Computed values

Calculations on an interstitial In atom in borosilicate glass with a B:Si ratio of 4:15 (electron chemical potential at midgap) with DD-PBE0 on r²SCAN geometries (remark: not checked against measurements; the glass is a bond-switching model) yield a q of the most stable charge state of 1 e.
With r²SCAN+rVV10 on r²SCAN geometries, we obtain for an added Cu atom in a-SiO₂ (electron chemical potential at midgap) (remark: not checked against measurements; a learned potential made the glass) a q of the most stable charge state of 1 e.
With DFT-r2SCAN, we obtain for an extra Ca atom in ordinary-density amorphous SiO₂ built by bond switching (electron chemical potential at midgap) (remark: not checked against measurements; the glass is a bond-switching model) a q of the most stable charge state of 2 e.
With HSE06 on r²SCAN geometries, we obtain for B substituting for Si at the 90° Si-core basal Shockley partial in CSi (P6₃mc) (4H polytype, Burgers vector 1/3⟨1-100⟩, line along ⟨11-20⟩, glide plane (0001), core structure: glide set, with the double-period reconstruction, one defect per 12.3 Å of line) (remark: not checked against measurements) a thermodynamically stable defect charge state at the core, midgap Fermi level of 1 e, a stable q (bulk site, EF − EV = Eg/2) of -1 e, a +1/-1 charge-state transition energy at the dislocation core, referenced to the bulk valence band edge of 1.76 eV and a (0/-1) transition level above the bulk valence band maximum for the defect in bulk material of 0.15 eV.
With HSE06 on r²SCAN geometries, we obtain for Fe dopant on the Si lattice site at the Shockley partial with 90° between its line and Burgers vector in Si (Fd-3m) (Burgers vector 1/6⟨112⟩, line along ⟨110⟩, glide plane (111), core structure: glide set, with the double-period reconstruction, one defect per 15.4 Å of line) (remark: not checked against measurements) a thermodynamically stable defect charge state at the core, midgap Fermi level of -1 e, a stable q (bulk site, EF − EV = Eg/2) of -1 e, a +1/0 charge-state transition energy at the dislocation core, referenced to the bulk valence band edge of 0.18 eV, a 0/-1 charge-state transition energy at the dislocation core, referenced to the bulk valence band edge of 0.41 eV, a (+1/0) transition level above the bulk valence band maximum for the defect in bulk material of 0.11 eV and a (0/-1) transition level above the bulk valence band maximum for the defect in bulk material of 0.40 eV.
With DD-PBE0 on r²SCAN geometries, we obtain for an added Li atom in a-CaMgSi₂O₆ (electron chemical potential at midgap) (remark: not checked against measurements; a learned potential made the glass) a q of the most stable charge state of 1 e.
Calculations on an extra Na atom in borosilicate glass with four B to 15 Si (Fermi level at mid-gap) with DFT-r2SCAN (remark: not checked against measurements; the glass is a bond-switching model) yield a q of the most stable charge state of 1 e.
Calculations on an added Sn atom in a-SiO₂ (electron chemical potential at midgap) with r²SCAN+rVV10 on r²SCAN geometries (remark: not checked against measurements; a learned potential made the glass) yield a q of the most stable charge state of 1 e.
Calculations on an extra Zn atom in amorphous SiO₂ with one OH group per six Si (electron chemical potential at midgap) with PBEsol on r²SCAN geometries (remark: not checked against measurements; the glass is a bond-switching model; no lower charge was tried) yield a q of the most stable charge state of 0.00 e.
With r²SCAN+rVV10 on r²SCAN geometries, we obtain for an interstitial Mo in organosilicate glass (SiCOH) with a methyl-to-Si ratio of 1 (electron chemical potential at midgap) (remark: not checked against measurements; the glass is a bond-switching model; a higher charge may be more stable) a q of the most stable charge state of 1 e.
Calculations on the N vacancy at the threading edge (a-type) dislocation in GaN (P63mc) (Burgers vector 1/3⟨11-20⟩, line along [0001], glide plane (1-100), core structure: 5/7 ring, one defect per 10.4 Å of line) with HSE06 on r²SCAN geometries (remark: not checked against measurements) yield a most stable charge state at the dislocation core with the Fermi level 51% of the way up the gap of 1 e, a ground-state charge of the defect in bulk material away from the dislocation, Fermi level 51% of the gap above the valence band edge of 1 e, a +1/0 charge-state transition energy at the dislocation core, referenced to the bulk valence band edge of 1.94 eV, a 0/-1 charge-state transition energy at the dislocation core, referenced to the bulk valence band edge of 2.06 eV, a (+3/+1) transition level above the bulk valence band maximum for the defect in bulk material of 0.42 eV and a (+1/0) transition level above the bulk valence band maximum for the defect in bulk material of 3.10 eV.
With DD-PBE0 on r²SCAN geometries, we obtain for an added Ru atom in a-Ta₂O₅ (electron chemical potential at midgap) (remark: not checked against measurements; a learned potential made the glass) a q of the most stable charge state of 3 e.